Computed values

At the r2SCAN meta-GGA level, Sr_Zn in wurtzite zinc(II) oxide (electrically neutral) shows a distance of the strontium atom from its nominal lattice position of 0.03 Å. At the r2SCAN meta-GGA level, Sr_Si in β-trisilicon tetranitride (q = -2, off-site relaxation to a geometry resembling Sr_i + neighboring vacancy) shows a distance of the strontium atom from its nominal lattice position of 2.23 Å. At the r2SCAN meta-GGA level, Sr_In in zinc-blende indium(III) phosphide (in the q = -1 charge state) shows a distance of the strontium atom from its nominal lattice position of 0.01 Å.